| crystal | space group | system | functional | result | measured |
|---|---|---|---|---|---|
| AgBi15V16O64 | I-4m2, no. 119 | no spin | r2SCAN | ρ 6.21 g/cm³; crystal binding energy relative to isolated atoms 5.11 eV/atom | - |
| monoclinic GeAs | C2/m | - | r2SCAN+D4 | ρ 5.14 g/cm³; energy relative to competing phases -12 meV atom⁻¹ | density = 5.37 g/cm³ (SiAs type, directly measured density) |
| Sr3Pt3Zn2 | Cmcm, no. 63 | - | r2SCAN | ρ 8.79 g/cm³; energy relative to competing phases 31 meV atom⁻¹; crystal binding energy relative to isolated atoms 3.96 eV/atom; electronic density of states at the Fermi level N(EF) 0.35 per eV per atom | - |
| CaCu5-type YbNi5 | - | - | r2SCAN | ρ 9.83 g/cm³; energy relative to competing phases -10 meV atom⁻¹; crystal binding energy relative to isolated atoms 4.42 eV/atom; electronic density of states at the Fermi level N(EF) 1.52 per eV per atom | density = 9.65 g/cm³ (CaCu5 type, X-ray density from lattice constants) |
| Ca15HgAl24O52 | R3m | - | r2SCAN | ρ 2.79 g/cm³; energy relative to competing phases 45 meV atom⁻¹; crystal binding energy relative to isolated atoms 6.10 eV/atom | - |
| CuZr24W7N48 | Cm, no. 8 | - | r2SCAN | ρ 7.04 g/cm³; crystal binding energy relative to isolated atoms 6.64 eV/atom; electronic density of states at the Fermi level N(EF) 0.18 per eV per atom | - |
| NaCuTe2 | P21/c, no. 14 | - | r2SCAN+rVV10 | ρ 5.41 g/cm³; energy relative to competing phases 34 meV atom⁻¹; crystal binding energy relative to isolated atoms 3.01 eV/atom | - |
| VSi7As8S8 | P1, no. 1 | - | r2SCAN+rVV10 | ρ 3.30 g/cm³; energy relative to competing phases 142 meV atom⁻¹; crystal binding energy relative to isolated atoms 4.00 eV/atom | - |
| BiSb3S6 | R3m | - | r2SCAN+rVV10 | ρ 5.13 g/cm³; energy relative to competing phases 69 meV atom⁻¹; crystal binding energy relative to isolated atoms 3.22 eV/atom | - |
| Hf3Nb3N | Fd-3m, no. 227 | - | r2SCAN | ρ 11.28 g/cm³; energy relative to competing phases 78 meV atom⁻¹; crystal binding energy relative to isolated atoms 6.69 eV/atom; electronic density of states at the Fermi level N(EF) 0.97 per eV per atom | - |
| orthorhombic Y2Mo3O12 | Pbcn, no. 60 | - | r2SCAN+U | ρ 3.08 g/cm³; energy relative to competing phases 9 meV atom⁻¹ | Y2Mo3O12 (tetragonal, P-421m): density = 4.79 g/cm³ |
| Pd7InGe2 | I4/mmm, no. 139 | - | r2SCAN | ρ 10.31 g/cm³; energy relative to competing phases 15 meV atom⁻¹; crystal binding energy relative to isolated atoms 4.39 eV/atom; electronic density of states at the Fermi level N(EF) 0.30 per eV per atom | - |